1. Ge(001) 2×1 surface without co-adsorbates, reaction F* + H* → HF(g) (recombinative desorption) at neighbouring atoms of two dimers in one row (Ge-F and Ge-H), in-plane supercell area 2.56 nm²: r2SCAN+rVV10 R(F-H) in the transition-state geometry, new bond 1.25 angstrom, d(Ge–H) at the TS (bond cleaved) 1.82 angstrom, d(Ge–F) at the TS (bond cleaved) 2.02 angstrom, lower bound on ν‡ (imaginary mode, absolute value) 1103 cm^-1
2. clean Si(100)-p(2×2) (buckled dimers) + 6.8 HCl/nm², recoil ejection of Si2HCl3 from the surface, T = 0 K, supercell area 1.18 nm², one trajectory following a 23.22 eV outward normal recoil of the whole Si2HCl3 species, with its Si atom 3.16 Å deeper than the topmost atom and 2 Si–Si bonds to the surface: r2SCAN molecular dynamics largest displacement of any substrate atom when the Si2HCl3 fragment breaks free of the surface 0.44 angstrom
3. the reaction SiBr2I* → SiBrI* + Br* on Mo/Si-terminated tetragonal MoSi2(110): harmonic transition-state theory on r2SCAN+rVV10//rev-vdW-DF2 (remark: the same calculation in rev-vdW-DF2 missed its lab check on barriers) base-10 logarithm of the forward reaction rate constant in s⁻¹ at 200 °C 11.5, base-10 logarithm of the forward reaction rate constant in s⁻¹ at 300 °C 11.6, base-10 logarithm of the forward reaction rate constant in s⁻¹ at 400 °C 11.8, log10 of the reverse rate constant in s⁻¹ at 300 °C, per site at unit coverages 9.1
4. (101) surface of α-cristobalite SiO2 with 4.9 Q³ silanols/nm², band of the O-H stretch of weakly hydrogen-bonded OH bonded to Si (the higher in wavenumber of 2 such; one mode per cell) at the reacting site before the step In-O-H* + HfCl4 → In-O-HfCl3* + HCl (earlier: InMe3 binds at O-H and loses Me as CH4, then H2O replaces the grafted group's Me with OH, releasing CH4 (twice)), 1.6 nm² per periodic cell: rev-vdW-DF2 mean bond distance of the stretching bonds 0.976 angstrom
5. a-In–Ga–Zn–O with cation ratio In:Ga:Zn = 5:1:6, In atom (bonded to 5 O; 3.92 Å from the defect) at an O vacancy (charge +2; the missing O was bonded to 2 In and 2 Zn; nearest metals Zn at 2.1 Å, In at 2.2 Å, In at 2.6 Å, Zn at 2.8 Å and Zn at 3.1 Å): r2SCAN (remark: not checked against measurements; a learned potential made the glass; without the cell's charged background, about 0.2 eV higher per unit of positive charge; with the core hole its sign may differ) ΔE_B(In 1s, initial state) with respect to the pristine-film In average 0.34 eV, defect-induced initial-state shift in the In 1s binding energy of the same atom 0.23 eV
6. α-Ga2O3, interstitial Ni atom, charge state +2, 2 unpaired electrons, free-carrier scattering neglected, defect concentration 1 × 10²⁰ cm⁻³, T = 300 K, RTA: PBEsol (partly with r2SCAN force constants) + T-matrix and Boltzmann transport (remark: the same calculation in r2SCAN missed its lab check on dopants that give free carriers; the defect's scattering is probably a little low; leaves out scattering by the defect's spin or reorientation) upper cutoff frequency for 50% of the cumulative phonon thermal conductivity 2.2 THz, phonon mean-free-path threshold below which 50% of heat conduction occurs 58 nm
7. hydroxylated monoclinic ZrO2(-111), with 4.5 bridging OH per nm², reaction O-H* + (O)2Zr(NEtMe)2* → (O)3Zr(NEtMe)* + HNEtMe (later ligand exchange; following O-H* + Zr(NEtMe)4 → O-Zr(NEtMe)3* + HNEtMe and then O-H* + O-Zr(NEtMe)3* → (O)2Zr(NEtMe)2* + HNEtMe; the grafted Zr is bonded to four O of the surface), 1.33 nm² cell: r2SCAN+rVV10 (remark: may be largely strain; the initial surface has a lower form) zero-point correction to the reaction energy to the separated products 0.02 eV
8. amorphous gallium-zinc oxide (1:2 Ga:Zn), O atom (bonded to 4 Zn; 2.98 Å from the defect) at an O vacancy holding one H (charge -1; as H on metal; the missing O was bonded to 1 Ga and 3 Zn; nearest metals Zn at 1.3 Å, Ga at 1.7 Å, Zn at 2.0 Å, Zn at 2.1 Å and Zn at 3.2 Å): HSE06 on r2SCAN geometries (remark: such values missed their lab check; a learned potential made the glass; it may ionize in a larger cell; metals trap two of the electrons, and in HSE06 such forms are almost never as stable as charge +1) C_Q (e²qQ/h) of ¹⁷O 2.26 MHz
9. alpha-Al2O3 (R-3c), C-for-Al substitution next to an Y-for-Al substitution, lowest formation energy configuration for each q: HSE06 (remark: the supercell may bias an open shell's anisotropy; a charge isn't stable at this strain; not checked against measurements) strain-induced shift in formation energy under +2% in-plane biaxial strain on (001), charge state q = 0 -467 meV
10. tetragonal GeO2, Pt-for-Ge substitution, total magnetization (μB): 1 for q = +1, 0 for q = 0: HISS (remark: this method missed its lab check) charge-state transition level (0/+) referenced to the VBM 0.75 eV, charge-state transition level (0/+) under the CBM 4.29 eV
11. RhSi (Pnma), Li-for-Rh substitution, element-rich limits at μ_i = μ_i(pure element) or where a vacancy formation energy reaches zero, other compounds neglected: r2SCAN (remark: not checked against measurements) dissolution energy of Li from bulk Li (Rh-rich) 1.68 eV, dissolution energy of Li from bulk Li (Si-rich) -0.01 eV
12. zircon-type ZrSiO4, La-for-Zr substitution next to an Y-for-Zr substitution, charge 0, spin 1, about C1 symmetry, nucleus: Zr with 8 O at 2.05 to 2.30 Å, 2.12 Å from the atom with the most spin: PBEsol on HSE06 geometries (remark: the defect's images may have set the spin's place; the isotropic part lacks core polarization) ⁹¹Zr dipolar hyperfine term T (A∥ = a_iso + 2T) 0.19 MHz
13. NH2 on bare beta-Si3N4(10-10), molecularly adsorbed at 0.76 per nm²: r2SCAN+rVV10 (remark: a bond of the surface opens) q_ads (Bader, net) -0.78 e, shift in the local vacuum level above the surface upon adsorption -0.71 eV, absolute Hirshfeld spin moment of the adsorbate 0.00 μB
14. gas-phase dissociative ionization e⁻ + ScCp2(SH) → ScCp(SH) + Cp⁺ + 2 e⁻: B2GP-PLYP-D3(BJ)//ωB97X-D3(BJ) (remark: not checked against measurements) thermochemical reaction threshold ΔE(0 K) 12.84 eV
15. amorphous HfO2 with 6.7 OH per nm², surface O atom (bonded to H and Hf, and to Ti of the adsorbate; 2.0 Å below the adsorbate-free surface's top heavy atom; one of 2 alike) beside intact adsorbed TiF4, coverage 0.84 per nm²: r2SCAN on r2SCAN+rVV10 geometries (remark: one small patch, and a learned potential made the glass; partly dissociated, with a bond stretched by over 18%; a bond of the surface opens) ground-state Bader charge of O -1.28 e, Bader charge of O with the core hole (hole charge included) -0.84 e, peak-to-peak variation of the initial-state oxygen 1s shift among like atoms 0.26 eV
16. reaction Rh(EtCp)(cod)* → Rh(cyclo[CCH2CH2CHCHCH2CH2CH])(EtCp)* + H* on Rh(211) precovered with 7.9 NH per nm², 1.78 nm² cell, cod: 1,5-cyclooctadiene: rev-vdW-DF2 transition-state C–H bond length for the bond being broken 1.60 angstrom, absolute value of the transition-state imaginary frequency, frozen slab 838 cm^-1, total net Bader charge of the adsorbed species in the TS geometry -0.12 e, E_ZPE(TS) − E_ZPE(IS) -0.17 eV
17. hydrogenated amorphous silicon carbonitride (SiCN:H) with 21% H (modelled as Si46N32C26H28), reaction Si-C + H2 → Si-H + H-C of one molecule with one Si-C bond, at one 1.96 Å bond picked as typical, with the attacked Si bonded to 3 N and 1 C, and the leaving C to 4 Si at angles of 111°, 122° and 127° to the bond: rev-vdW-DF2 on r2SCAN+rVV10 geometries (remark: not checked against measurements; the glass is a bond-switching model; this glass's gap and easiest reactions may be those of defects) pre-reaction complex (PRC) formation energy from the free gas molecule and the empty glass host 0.15 eV
18. wurtzite AlN, Ge-for-Al substitution next to a vacancy on the N sublattice, charge -3, spin 1/2, about Cs symmetry, nucleus: Al with 3 N at 1.91 to 1.92 Å and 1 Ge at 2.37 Å, 2.37 Å from the atom with the most spin: HSE06 (remark: the isotropic part lacks core polarization) a_iso(²⁷Al) -22.5 MHz, ²⁷Al anisotropic hyperfine constant b (A∥ = a + 2b) 1.33 MHz
19. surface reaction HCOOH* → CHOH* + O* on the (0001) face of ruthenium at an initial methylcyclopentadienyl (MeCp) coverage of 1.9 nm⁻², slab cell with a surface area of 1.59 nm²: RPBE//rev-vdW-DF2 (remark: the clean surface's cell may differ in width) E_TS(covered) − E_TS(clean), both relative to the gas phase 0.21 eV
20. wurtzite ZnO(10-10) face after fluorination to 11.9 F atoms per nm², O atom (bonded to H and C, and to Zn of the surface; donating an H bond to F) of intact adsorbed iPrOH, θ = 0.75 nm⁻²: PBEsol ΔSCF on r2SCAN+rVV10 geometries (remark: its lab check passed, but had no case like this; the surface is metastable, as it has a lower form; a bond of the surface opens) O 1s BE (vs. E_vac of the adsorbate-free surface, one-point calibration to experiment) 539.64 eV, O 1s binding energy shift relative to the substrate peak 2.45 eV
21. O vacancy plus F close to the interface between amorphous SiO2 and β-phase Ga2O3(-201), β-Ga2O3, d = 1.0 Å from interface 1: r2SCAN (remark: one site in one model; not checked against measurements) energy required to remove the F atom to a free neutral atom at fixed defect charge +1 6.95 eV, binding energy (positive if bound) relative to a free F atom (Fermi level at the VBM of β-Ga2O3) 3.92 eV, binding energy (positive if bound) relative to a free F atom (Fermi level at mid-gap of β-Ga2O3) 5.43 eV, binding energy (positive if bound) relative to a free F atom (Fermi level at the CBM of β-Ga2O3) 6.47 eV
22. amorphous InGaZnO4, Zn atom (bonded to 4 O; 3.91 Å from the defect) at interstitial H (charge -1; as H on metal; nearest metals In at 1.8 Å, In at 2.2 Å, Zn at 2.4 Å, Ga at 3.1 Å and Ga at 3.3 Å): r2SCAN (remark: not checked against measurements; a learned potential made the glass; usually not the lowest form at this charge; includes a lasting rearrangement of the glass; without the cell's charged background, about 0.2 eV higher per unit of positive charge; with the core hole its sign may differ) ΔE_B(Zn 1s, initial state) with respect to the pristine-film Zn average -0.15 eV, defect-induced initial-state shift in the Zn 1s binding energy of the same atom 0.01 eV
23. an As dangling bond (backed by one Al, one Ga and one In) near the interface of Al2O3 on As-terminated In0.5Ga0.5As(001), 1.1 Å into the In0.5Ga0.5As from interface 1, the upper As-terminated (001) face of In0.5Ga0.5As against Al2O3, total charge 0, reaction: As• + H2 → As-H + H: r2SCAN+rVV10 (remark: one path at one site in one model; not checked against measurements) ΔE(∞), reactants and products each at infinite separation 1.79 eV
24. indium and gadolinium co-doped AlN, rocksalt phase, at 4.17% and 4.17% of the cation sites, respectively, stress-free, Al44In2Gd2N48 SQS supercell, one configuration: LDA (remark: the same calculation in r2SCAN+rVV10 missed its lab check) energy relative to the wurtzite-type (B4) structure 284.8 meV per formula unit